Sc5Te3 (space group #193) by r2SCAN => magnetic moment 0.00 μB/atom
Mg2ZrIr3 (space group Cmmm) by r2SCAN => density 12.61 g/cm³, energy above competing phases -6 meV/atom, cohesive energy 5.77 eV/atom, states at Fermi level 0.25 per eV per atom
InNb3O9 (space group P21/m) by r²SCAN+rVV10 => volume 11.9 Å³/atom
CoTaTe2 (space group #14) by r²SCAN+rVV10 => magnetic moment 0.00 μB/atom
CoAs (space group P63/mmc) by r²SCAN+rVV10 => density 8.30 g/cm³, energy above competing phases 40 meV/atom, cohesive energy 4.22 eV/atom, states at Fermi level 0.49 per eV per atom [experiment: CoAs (Pnma): density 8.22 g/cm³ (300 K)]
VRuP2 (space group #26) by r2SCAN => bulk modulus 178 GPa
Ba5Sb2O2 (space group #123) by r²SCAN, without spin-orbit coupling, over all directions => electron effective mass 0.31 m_e
AlZr3N4 (space group #221) by r²SCAN+rVV10 => bulk modulus 247 GPa
Pb3Ti2O7 (space group #36) by r²SCAN+rVV10 => formation energy -2.34 eV/atom
CuB2O4 (space group #122) by r2SCAN => formation energy -2.09 eV/atom
M'-type YTaO4, Fe_Ta by r²SCAN, against HSE06's band edges => defect's donor level, below the conduction-band bottom 4.83 eV, defect's acceptor level, above the valence-band top 2.08 eV, defect's deepest level, from the nearer band edge 2.53 eV
Cr3S4-type FeTi2S4 (space group #12) by r2SCAN => magnetic moment 0.31 μB/atom
RbPrB12Cl (space group #44), without spin polarization by r2SCAN => volume 11.6 Å³/atom
TiTe4 (space group P4/mcc), (110) surface by r2SCAN => surface energy 0.13 J/m2
AgSb15Si16Te48 (space group R3), (0001) surface by r²SCAN+rVV10 => surface energy 0.15 J/m2
ScAl2Si(111) (space group #123) by r2SCAN => adsorption energy of F by r2SCAN -1.633 eV